Computed values

GeCSi6O16 (space group P-4); revPBE (remark: doubtful: it includes the strain energy of another functional's geometry); energy of mixing from GeSi3O8 and CSi3O8 in the P-4 structure 0.414 meV/atom